{"compound": "hexagonal Sn3IrMg3", "space_group": "No. 194", "method": "r²SCAN", "density of states at the Fermi energy [per eV per atom]": 0.25}
{"compound": "Ba2Zr6BCl17", "space_group": "I4/m", "method": "HSE", "calculated energy gap [eV]": 1.7}